Calculated properties

| compound | space group | functional | theoretical bandgap [eV] | measured |
|---|---|---|---|---|
| ScSe2 | C2/m, No. 12 | DFT-HSE06 | 0.90 | - |
| CdAlSiAs3 | Cc, No. 9 | HSEsol | 1.85 | - |
| Na3BiSe3 | P213 | DFT-HSE06 | 2.53 | - |
| Zn2TeS | I-42d | r2SCANh | 2.59 | ZnS0.5Te0.5 (alloy): band gap = 2.36 eV |
| Te2O5 | P2_1, No. 4 | HSE06+D3 | 3.40 | - |
| AgAlP2Se6 | P-31c | DFT-HSE06 | 2.26 | AgAlP2Se6 (monoclinic): band gap = 2.42 eV |
| MgZn7Te8 | F-43m, No. 216 | r2SCAN+rVV10 | 1.82 | - |
| Mg3SeS2 | Cc, No. 9 | DFT-HSE06 | 4.07 | - |
| CaGa2O4 | Pna2_1, No. 33 | r2SCANh | 4.69 | - |
| InGa25N4 | R-3m, No. 166 | DFT-HSE06 | 0.00 | - |
| LuZnF5 | C2/c | PBE0 | 8.23 | - |
| Ra2Sn | Fm-3m, No. 225 | G0W0 with spin-orbit coupling | 0.23 | - |